DFT results

HSE06 hybrid DFT predicts that LiTlZn2O4 in I-42m has a calculated electronic band gap of 1.84 eV. r2SCAN meta-GGA gives tetragonal Ga5NiCa in P4/mmm a reflectivity at 450 nm of 65 %, a reflectivity at 550 nm of 68 %, a reflectivity at 633 nm of 66 % and a reflectivity at 650 nm of 67 %. HSE06 hybrid DFT predicts that triclinic Fe2NbV3P6O24 in P1 has a calculated minimum direct band gap of 2.59 eV. r2SCAN meta-GGA gives MnCoRuGe in F-43m a CIE L* of 77, an a* of 1, a CIELAB yellow-blue coordinate b* of -1 and a C* (CIELAB color) of 1. r2SCAN meta-GGA gives orthorhombic RhRuNiTa in Pmmm an average net Bader charge per Ta atom of 1.47 e, an average net Bader charge per Ni atom of -0.23 e, an average net Bader charge per Ru atom of -0.53 e and an average net Bader charge per Rh atom of -0.71 e. r2SCAN+U+rVV10 shifted to the HSE06 gap predicts that triclinic WPb2F8 in P-1 has a calculated offset of the absorption onset above the band gap of 1.10 eV, a photon energy at which the direct absorption coefficient reaches 10 μm⁻¹ of 5.53 eV, a direct absorption coefficient at 589 nm of 0.00 per μm and an ideal solar cell efficiency η (thickness L = 0.5 μm, direct absorption) of 2.3 %. r2SCAN+U gives monoclinic Ti3O13P3 in P2_1/m an effective mass of electrons along the crystallographic b axis of 3.0 mₑ. r2SCAN+rVV10 predicts that orthorhombic Na2K3SiP3 in Cmce has a mean atomic volume of 25.3 A^3/atom. r2SCAN meta-GGA predicts that orthorhombic GaPdPt2 in Fmmm has an E_f of -0.49 eV/atom. r2SCAN meta-GGA gives SnF4 in I41/amd an electron band mass of 0.48 mₑ. r2SCAN shifted to the HSE06 gap gives cubic Al3CuLa4O12 in Im-3m a direct absorption coefficient at 589 nm of 0.00 per μm and an ideal solar cell efficiency η (thickness L = 0.5 μm, direct absorption) of 7.7 %. r2SCAN meta-GGA gives Ac3MoN5 in I4/mcm a valence-band separation E_v1 − E_v2 of 0.00 eV.